Simulation summary

Rh₂Cu₃ in No. 166 by MACE-MPA-0 (machine-learned potential) => energy of formation 0.20 eV/atom